RPBE predicts that a lone Mo adatom on two epitaxial Ag monolayers strained to the in-plane lattice of the underlying Ru(0001) (remark: not checked against measurements; a lower route may have been missed; a lower site may have been missed; the adatom is metastable, as it's lower once it enters or rearranges the surface; the added element's arrangement is assumed) has an adatom migration barrier for hopping in the most favourable direction of 0.263 eV and an exchange diffusion barrier with a surface atom of 0.161 eV.

LDA predicts that Gd-doped wurtzite GaN with Gd on 16.7% of cation sites ((0001) film at +2% biaxial strain, one quasi-random Ga40Gd8N48 cell, uniform polarization reversal through the layered hexagonal structure) has a half of the polarisation reversal 2P_s along the c-axis of 113.8 μC/cm².

r2SCAN+rVV10 on rescaled rev-vdW-DF2 geometries gives H in-diffusion at Al/Ni-terminated NiAl(110) (1.4 H atoms/nm², from its most stable site on the surface to that up to 2.15 Å deep) (remark: not checked against measurements) an overall ΔE‡ (no ZPE correction) of 1.40 eV.

ωB97M-V//ωB97X-D3(BJ) gives gas-phase MnI(CO) fragmentation yielding MnI and CO (remark: not checked against measurements) an energy required to break the bond at T = 0 K of 0.64 eV.

transition-state theory on PBEsol with r2SCAN+rVV10's prefactor predicts that a single Ru adatom on W(110) under 3% of biaxial compression (remark: not checked against measurements) has a hopping rate per path in the easiest direction at 25 °C of 0.0010 s⁻¹, a hopping rate per path in the easiest direction at 100 °C of 1.2 s⁻¹, a hopping rate per path in the easiest direction at 250 °C of 4000 s⁻¹ and a hopping rate per path in the easiest direction at 400 °C of 350000 s⁻¹.

ωB97M-V/C-PCM//B3LYP-D4 gives the aqueous cleavage of the B-N bond of B(NH2)(OH)-NHB(NH2)2 (a cluster model of boron nitride) by F⁻ (3 further explicit waters, etchant at 1 mol/L, associative path) (remark: this method missed its lab check) a ΔG(separated reactants → reactant complex) at 25 °C of 31.6 kJ mol⁻¹, a ΔG of TS1 for B-F bond formation at 25 °C with respect to the separate reactants of 88.5 kJ mol⁻¹, a Gibbs free energy of the first intermediate (adduct) relative to the separated reactants at 25 °C of 65.7 kJ mol⁻¹, a Gibbs free energy of the second transition state (H transfer) relative to the separated reactants at 25 °C of 88.4 kJ mol⁻¹, a G_rel of intermediate 2 (adduct, 25 °C, reference: reactants at infinite separation) of 88.8 kJ mol⁻¹ and a free energy at 25 °C of the third activated complex (cleavage of the B-N bond) with the separated reactants taken as zero of 91.4 kJ mol⁻¹.

r2SCAN+rVV10 predicts that a free-standing (112) slab of tetragonal (P42/nmc) Hf0.5Zr0.5O2 with 8 cation layers (indexed on a 3.6 × 3.6 × 5.2 Å cell, Hf and Zr in alternate planes, with 3 NH3 taken up on each face per 37 Å² cell) (remark: not checked against measurements; it may have no barrier to the lower form; only metastable) has a ⟨d_bond⟩ in cation layer 1 from the surface (both faces averaged) of 2.118 Å, a ⟨d_bond⟩ in cation layer 2 from the surface (both faces averaged) of 2.140 Å, a ⟨d_bond⟩ in cation layer 3 from the surface (both faces averaged) of 2.153 Å and a ⟨d_bond⟩ in cation layer 4 from the surface (both faces averaged) of 2.143 Å.

r2SCAN + transition-state theory with a kT/h prefactor gives a Si dangling bond (backed by three Si, a centre of the Pb family) near the interface of Si(110)/SiO2 interface (0.7 Å into the Si from interface 2, total charge 0, reaction: Si• + H2O → Si-OH + H) (remark: one path at one site in one model; the bonds that change differ from those named; the released atom ends up bonded, not free; the products have a lower arrangement; not checked against measurements) a log10(k_reverse [s⁻¹]) at 125 °C, incl. ZPE of 6.4 and a log10(k_reverse [s⁻¹]) at 400 °C, incl. ZPE of 9.3.

HSE gives a Ge dangling bond (backed by two Ge and one O) near the interface of Al2O3 on Ge(001) (0.8 Å into the Ge from interface 1, the upper (001) face of Ge against Al2O3) (remark: one site in one model; this method missed its lab check) an A_iso(73Ge) of the atom with the highest spin population, q = 0 of -124.1 MHz.

ωB97M-V with measured sublimation enthalpies and rev-vdW-DF2's formation energy of the solid gives the reaction 1/2 Co2(CO)8(g) + 2/3 Si3H8(g) → CoSi2(s) + 4 CO(g) + 8/3 H2(g) (remark: this method missed its lab check) a ΔHr at 298 K of -1.59 eV.

r²SCAN gives a Cl atom occupying an O lattice site (ClO) in B-tantalum pentoxide (space group #15) (on the 4e site with 2 Ta neighbours at a mean 1.91 Å) a net atomic charge of Cl from Bader analysis, defect charge state +1 of -0.61 e.

rev-vdW-DF2 on r2SCAN+rVV10 geometries predicts that one Co atom on free-standing monolayer 1H-MoTe2 with O in place of one Te of the upper face (remark: not checked against measurements) has a penetration barrier from above, relative to the landing site of 0.86 eV, an activation energy for passing through the sheet from below, starting from the landing site of 0.02 eV and an energy barrier for passing through the monolayer from its lowest-energy site of 1.07 eV.

HSE06 on r2SCAN geometries predicts that ZnO (hexagonal, P63mc) with 2.78% Sn occupancy on the Zn site (1.2×10²¹ cm⁻³) (periodic array of neutral dopants, at the undoped r2SCAN lattice, no spin-orbit coupling) (remark: not checked against measurements; one dopant per cell can't show mixed charge states) has a number of itinerant carriers in the host bands per dopant of 0.00.

ωB97M-V without VV10//ωB97X-D3(BJ) predicts that gaseous WI2 (name: tungsten diiodide) has a permanent dipole moment of 1.42 D.

rev-vdW-DF2 predicts that an adlayer of NbCp on Si-terminated NbSi2(10-12) (1.53 nm² cell) (remark: not checked against measurements) has an adsorbate formation energy averaged over the layer, 0.7 nm⁻², with chemical potentials set by Nb(s), CH4(g) and H2(g) of 3.27 eV and an adsorbate formation energy averaged over the layer, 1.3 nm⁻², with chemical potentials set by Nb(s), CH4(g) and H2(g) of 3.34 eV.

ωB97M-V//PBE0-D3(BJ) predicts that the gas-phase reaction HfEt4 + H2S → HfEt3(SH) + C2H6 (remark: not checked against measurements; the barrier from the reactants' complex may be much higher) has a one-step enthalpic barrier at 298 K, measured from the isolated reactants of 11.2 kJ mol⁻¹, a Gibbs free energy of activation at 298 K and 1 bar (one step, relative to separated reactants) of 62 kJ mol⁻¹, a Gibbs free energy of activation at 500 K and 1 bar (one step, relative to separated reactants) of 95 kJ mol⁻¹ and a Gibbs free energy of activation at 700 K and 1 bar (one step, relative to separated reactants) of 128 kJ mol⁻¹.